Calculations on Fe₆TaTi₅ (Cmmm, orthorhombic) with r2SCAN yield a formation energy of -0.19 eV per atom. With r2SCAN, we obtain for CoS₂ (Pnma, orthorhombic) a formation energy of -0.43 eV per atom. Measurements on CoS2 (cattierite, Pa-3) find a formation enthalpy of -32.1 kcal/mol (298 K). Calculations on WLiNaCl₆ (P-31c, trigonal) with r2SCAN+U yield a formation energy of -1.50 eV per atom. With r2SCAN, we obtain for Al₃Au₃Ca (P2₁/m, monoclinic) a formation energy of -0.56 eV per atom. Calculations on Sn₂PuKCl₈ (P-1, triclinic) with r2SCAN+U yield a formation energy of -1.73 eV per atom. Calculations on Rh₂ErSi₂ (I4/mmm, tetragonal) with r2SCAN yield a formation energy of -1.20 eV per atom. Calculations on UMgRa₂O₆ (Fm-3m, cubic) with r2SCAN yield a formation energy of -3.24 eV per atom. Calculations on Al₂Zn₂Mg₇ (C2/m, monoclinic) with r2SCAN yield a formation energy of 0.00 eV per atom. Calculations on Cr₂KRb₃Cl₉ (P-3m1, trigonal) with r2SCAN+U+rVV10 yield a formation energy of -1.85 eV per atom. With r2SCAN, we obtain for Al₂BeS₄ (I-42m, tetragonal) a formation energy of -1.25 eV per atom. Calculations on Cs₃O (P6₃/mcm, hexagonal) with r2SCAN+rVV10 yield a formation energy of -0.92 eV per atom. With r2SCAN, we obtain for In₃Zn₂Ca₂ (Cmcm, orthorhombic) a formation energy of -0.37 eV per atom. With r2SCAN, we obtain for EuLuGe4N7 (P63mc) a formation energy of -0.69 eV per atom. Calculations on Rh₆NiCr₅ (Immm, orthorhombic) with r2SCAN yield a formation energy of -0.13 eV per atom. Calculations on Cu₂YLaAs₄ (P4mm, tetragonal) with r2SCAN yield a formation energy of -0.96 eV per atom. Calculations on CaSi6N8 (Imm2) with r2SCAN yield a formation energy of -1.26 eV per atom. With r2SCAN, we obtain for AlNiYb (P-62m, hexagonal) a formation energy of -0.48 eV per atom. Calculations on C10H14Cl2N8O3 (P-1) with r2SCAN+rVV10 yield a formation energy of -0.33 eV per atom. With r2SCAN+rVV10, we obtain for KHgBr2Cl (P21/m) a formation energy of -1.23 eV per atom. With r2SCAN+U+rVV10, we obtain for Na5MnI8 (Cmmm) a formation energy of -1.17 eV per atom. With r2SCAN+rVV10, we obtain for In₃ScHo₂Te₆ (C2/m, monoclinic) a formation energy of -1.08 eV per atom. With r2SCAN+rVV10, we obtain for PtGeS₃ (C2/m, monoclinic) a formation energy of -0.44 eV per atom. Calculations on C8H10Mn3N8O10 (P21/c) with r2SCAN+rVV10 yield a formation energy of -0.75 eV per atom. With r2SCAN+U, we obtain for RbCr(C2O4)2·2H2O (C2/m) a formation energy of -1.46 eV per atom.